First-principles data

Br-covered Au(100) at a coverage of 11.9 Br atoms/nm², starting from the clean surface, 1.34 nm² supercell | r²SCAN+rVV10 (remark: a rebuilt layer, which a real surface needn't reach; from a provisional projection) | avg. ICOHP (Au–Au back bonds, intact), before modification, surface Au binding 1 added Br: -0.68 eV | average back-bond ICOHP to Au after surface modification (unbroken bonds, surface Au with 1 added Br): -0.70 eV